isolated Pd adatom on Pd(100) by transition-state theory on r2SCAN+rVV10 with PBEsol's prefactor (remark: this method missed its lab check on barriers; the slab's magnetism may be an artefact) → jump rate per path along the easiest diffusion direction at 25 °C 0.043 s⁻¹, jump rate per path along the easiest diffusion direction at 100 °C 26 s⁻¹, jump rate per path along the easiest diffusion direction at 250 °C 38000 s⁻¹, jump rate per path along the easiest diffusion direction at 400 °C 2.1e+06 s⁻¹
isolated Cu adatom on a pseudomorphic Ir monolayer on Rh(111) by transition-state theory on RPBE with PBEsol's prefactor (remark: not checked against measurements; the added element's arrangement is assumed) → jump rate per path along the easiest diffusion direction at 25 °C 1.3e+10 s⁻¹, jump rate per path along the easiest diffusion direction at 100 °C 3.6e+10 s⁻¹
single Cu adatom on bare CoSi2(111), ending in a Si-Co-Si trilayer by transition-state theory on RPBE with r2SCAN+rVV10's prefactor (remark: the same calculation in r2SCAN+rVV10 missed its lab check on barriers) → jump rate per path along the easiest diffusion direction at 25 °C 0.0054 s⁻¹, jump rate per path along the easiest diffusion direction at 100 °C 6.5 s⁻¹, jump rate per path along the easiest diffusion direction at 250 °C 21000 s⁻¹, jump rate per path along the easiest diffusion direction at 400 °C 1.9e+06 s⁻¹
single Mo adatom on the Cu(100) surface alloy with 25 at.% Ge in the outermost layer by transition-state theory on r2SCAN+rVV10 (remark: not checked against measurements; the adatom is metastable, as it's lower once it enters or rearranges the surface; the added element's arrangement is assumed) → jump rate per path along the easiest diffusion direction at 25 °C 27000 s⁻¹, jump rate per path along the easiest diffusion direction at 100 °C 1.1e+06 s⁻¹, jump rate per path along the easiest diffusion direction at 250 °C 7.9e+07 s⁻¹, jump rate per path along the easiest diffusion direction at 400 °C 8.4e+08 s⁻¹